Calculated properties

Task: estimate the r²SCAN + dilute-defect thermodynamics result for interstitial Au in AuAl in P21/m (Au-Al dumbbell on Al's site, lowest such form found, cell with β = 92°) (remark: not checked against measurements).
Answer: effective defect formation energy E_f,eff from the local Arrhenius slope of concentration at 300 °C, stoichiometric compound 1.93 eV, effective formation energy at 300 °C with 0.2 at.% excess Al 2.36 eV and effective formation energy at 300 °C with 0.2 at.% excess Au 1.38 eV